Formula  Space group  System  Theory  Remark  Result
Rb2MnHgCl6(100)  Fm-3m  14.4 Å film  HISS  not the ground state  maximum atom-resolved spin moment 4.602 Bohr magnetons
Ag2GeS2Se  Cmc21  -  DFT (r2SCAN)  -  formation energy from the elements -0.3 eV atom⁻¹
Ag3Cu4  R3  Pd substituting for Cu (site 1 of 2), 1 in 16  DFT (r2SCAN)  -  ΔE_sub -0.5 eV
ZrTiTe3(010)  P21/m  5.7 Å film  vdW-DF3-opt2  doubtful: it includes the strain energy of another functional's geometry  specific surface energy 0.8 J/m^2
Sn4PtS9Se  Cm  -  rev-vdW-DF2  -  formation energy from the elements -0.5 eV atom⁻¹
YFe2O6  P-31m  -  SevenNet-l3i5 (machine-learned potential)  -  Voigt–Reuss–Hill shear modulus 50.28 GPa; Hill-averaged Young's modulus 119.9 GPa; C11 135.4 GPa; C12 23.38 GPa; C13 35.52 GPa; C33 125.2 GPa
SrPdAs  Cmcm  -  optPBE-vdW  doubtful  density of states N(E) averaged over approximately EF ± 0.4 eV 0.657 states/eV per atom
MgLa2Y  C2/m  neutral Mg-on-Y antisite, 32-atom cell  optPBE-vdW  -  density of states N(E) averaged over approximately EF ± 0.4 eV 1.311 states/eV per atom